formula & symmetry & case & method & remark & result & observed \\
\hline
C$_2$FSc$_3$ & Cmcm & - & DFT (PBEsol) & - & bulk modulus B 139 GPa & - \\
O$_3$W & P6$_3$ & - & HSE06 hybrid DFT & - & computed energy band gap 3.4 eV & O3W (P21/c): band gap = 2.7 eV \\
FeMg$_8$Mo$_{15}$O$_{32}$ & R-3m & - & r2SCAN+U & - & net magnetization 0.0 μB per atom & - \\
GeNi$_2$Se & Pmma & (011) surface & r2SCAN+rVV10 & perhaps lowered by a distortion & E$_{surf}$ 1.0 J m-2 & - \\
AlCsO$_4$Te & Pna2$_1$ & - & HSE06 hybrid DFT & - & computed direct band gap 4.92 eV; computed band-gap energy (incl. SOC) 4.89 eV & - \\
CoFe$_3$Sc$_2$ & R-3m & (11-23) surface & r2SCAN meta-GGA & - & workfunction 3.7 eV & - \\
Al$_2$Ge$_2$ReW & P4mm & (111) surface & DFT-LDA & - & E$_{surf}$ 2.4 J m-2 & - \\
Ir$_3$O$_{14}$Pb$_4$Pt & R-3m & - & DFT (PBEsol) & - & net magnetization 0.0 μB per atom & - \\